Calculations on Ge2Si3C2 (R3m) (at 6 GPa) with r²SCAN+SOC yield a density of states within about 0.4 eV of the Fermi level of 0.140 states/eV per atom.
With r²SCAN, we obtain for ordered Ba5In0.5Ga0.5 (I4/mmm, no. 139) a density of states within about 0.4 eV of the Fermi level of 1.361 states/eV per atom, a highest zone-centre vibration of the computed cell of 101.6 cm⁻¹ and an energy of mixing from Ba5Ga and Ba5In in the P4/mmm structure of 4.204 meV/atom.
With r²SCAN, we obtain for the zirconium iron germanide Zr8Fe3Ge (P422, no. 89) a density of states within about 0.4 eV of the Fermi level of 1.111 states/eV per atom, a spin polarisation near the Fermi level of -9.72 % and a largest spin moment on one atom of 2.330 μB.
Calculations on the copper titanium phosphide CuTi2P3 (P-4m2, no. 115) with GGA-PBEsol yield a density of states within about 0.4 eV of the Fermi level of 0.510 states/eV per atom and a highest zone-centre vibration of the computed cell of 386.7 cm⁻¹.
With GGA-PBEsol, we obtain for CoPd2Al3 intermetallic (P-3m1, no. 164) a density of states within about 0.4 eV of the Fermi level of 0.547 states/eV per atom, a shear modulus (Hill average) of 47.65 GPa, a Young's modulus (Hill average) of 131.1 GPa, a highest zone-centre vibration of the computed cell of 323.6 cm⁻¹, an energy of mixing from PdAl and CoAl in the Pm-3m structure of 66.06 meV/atom and a Poisson's ratio (Hill average) of 0.376.
With r²SCAN+D3(BJ), we obtain for ordered WTiS3.5Se0.5 (P3m1, no. 156) ((0001) biaxial strain, ε_∥ = +3%, ε_⊥ = 0) a density of states within about 0.4 eV of the Fermi level of 0.303 states/eV per atom, an energy relative to the unstrained cell of 26.11 meV/atom and a mean in-plane stress, positive in tension of 6.964 GPa.
With r²SCAN, we obtain for the nickel palladium platinum antimonide Ni2PdPt3Sb6 (R-3, no. 148) a density of states within about 0.4 eV of the Fermi level of 0.498 states/eV per atom, a highest zone-centre vibration of the computed cell of 218.4 cm⁻¹ and an energy of mixing from NiPtSb2 and PdPtSb2 in the P-3m1 structure of 11.57 meV/atom.
Calculations on CrNb2CN2 (Immm, no. 71) (+1.5% isotropic strain within the (010) plane) with r²SCAN yield a density of states within about 0.4 eV of the Fermi level of 0.410 states/eV per atom, a highest zone-centre vibration of the computed cell of 695.6 cm⁻¹, a largest spin moment on one atom of 2.504 μB and a mean in-plane stress, positive in tension of 7.725 GPa.
With GGA-PBEsol, we obtain for AgGeSeS2 (C2/m) a density of states within about 0.4 eV of the Fermi level of 0.422 states/eV per atom.
With GGA-PBEsol, we obtain for Ta2Nb2Au intermetallic (C2/m, no. 12) a density of states within about 0.4 eV of the Fermi level of 0.917 states/eV per atom, a shear modulus (Hill average) of 63.30 GPa, a Young's modulus (Hill average) of 171.7 GPa, a highest zone-centre vibration of the computed cell of 222.0 cm⁻¹, an energy of mixing from Ta4Au and Nb4Au in the I4/m structure of -1.754 meV/atom and a Poisson's ratio (Hill average) of 0.356.
Calculations on Hf3Rh6Zn2Ga intermetallic (Immm, no. 71) (under 15 GPa pressure) with HSE yield a density of states within about 0.4 eV of the Fermi level of 0.300 states/eV per atom.
Calculations on Zr4W (P-1) with HSE yield a density of states within about 0.4 eV of the Fermi level of 0.924 states/eV per atom.